compound, space group, case, method, remark, result
"amorphous multicomponent oxide with In, Ga and Zn cations in a mole ratio of 5:1:6", -, "Zn atom (bonded to 3 O at 1.82 to 2.06 Å), non-defective cell, melt-quench realization 5", LAK on r²SCAN geometries, "such values missed their lab check; a learned potential made the glass; the sign means little, as η is near 1", quadrupole coupling C_Q of ⁶⁷Zn 52.2 MHz
amorphous HfO2 on monolayer WS2, -, O atom (bonded to 2 Hf at 1.94 to 1.99 Å with an angle of 107°; 2.5 Å from the defect's centre; 1.1 Å into the amorphous HfO2 from the interface) at an O vacancy (charge 0; 3.2 Å into the amorphous HfO2 from the interface) in a stack, HSE06 on HSE06+D3(BJ) geometries, one small model of the interface, intrinsic-atomic-orbital (IAO) charge of O (ground state) -0.75 e
"strontium- and germanium-codoped wurtzite GaN, with 4.17% and 4.17% of cation sites occupied, respectively", -, "no applied stress, one quasirandom Ga44Sr2Ge2N48 supercell, single-domain homogeneous reversal by way of the h-BN-type structure", LDA, not checked against measurements, "switching barrier 469.1 meV per formula unit; energy of the reversed state relative to the start, with the dopants left in place 2.6 meV per formula unit; spontaneous polarization (half the charge switched along c) 134.0 μC/cm²"
non-polar orthorhombic (Pbcn) ZrO2 with S on 3.12% of the anion sites, -, Zr32O62S2 cell at its equilibrium lattice parameters, HSE06 on r²SCAN+rVV10 geometries, not checked against measurements, theoretical band gap (counting any defect levels) 4.91 eV
HZO, Pc, "scandium-on-hafnium substitution paired with a scandium-on-hafnium substitution, polar orthorhombic phase, Hf and Zr in alternate (001) planes, charge -1, spin 1/2, about C1 symmetry, nucleus: Sc with 7 O at 2.06 to 2.30 Å, part of the defect, 2.25 Å from the atom with the most spin", DD-PBE0 on HSE06 geometries, transition-metal guests' couplings missed their lab check; this charge is never the stable one, isotropic ⁴⁵Sc hyperfine coupling a -10.8 MHz; axial ⁴⁵Sc hyperfine coupling b (A∥ = a + 2b) 0.50 MHz
hydroxylated α-Al2O3(0001) surface with 15.3 bridging OH groups per nm², -, "band of the antisymmetric C-H stretch of CH3 bonded to C (2 modes per cell) at the reacting site after the step O-H* + Ru(EtCp)2 → O-Ru(EtCp)* + EtCpH, simulation cell of 1.4 nm²", PBEsol, not checked against measurements; the product may have lower forms, "infrared intensity (per cell, field normal to the surface) 7.7 km/mol"
C on O's site with added H near the interface of amorphous SiO2 on amorphous InGaZnO4, -, 6.7 Å into the amorphous InGaZnO4 from interface 2, HISS, one site in one model; includes a wider rearrangement of the stack; an unsure charge correction; its depth differs with its charge; the passivant doesn't stay bonded at the defect; a nearby site is lower; a lower state of another sort isn't counted; not checked against measurements, passivation reaction energy (negative if exothermic) exchanging atoms with H2 molecules (Fermi level at mid-gap of amorphous InGaZnO4) -1.72 eV
Ru segregated to the coincidence interface between W(001) and TiN(001), -, "1 solute per 0.80 nm², 8:9 surface unit cell match, twist angle 45°, TiN strain -0.2% and -0.2%", RPBE, "not checked against measurements; an idealized interface, with no sites tried inside the TiN", segregation energy from a substitutional site in bulk W (negative if bound) (most stable site) -1.67 eV